DFT results

one-shot HSE06 on r²SCAN+rVV10 orbitals and geometries gives a free-standing (110) film of 2 cation layers cut from tetragonal (P42/nmc) ZrO2 (indexed on a 3.6 × 3.6 × 5.2 Å cell, with 2 H2O taken up on each face per 26 Å² cell) (remark: not checked against measurements; sensitive to the arrangement of H; the k-mesh can miss a band edge) a mean ionization potential (IP) of the top and bottom surfaces of 6.56 eV, an electron affinity averaged over both surfaces of 0.59 eV and a calculated band-gap energy (counting any surface states) of 5.97 eV.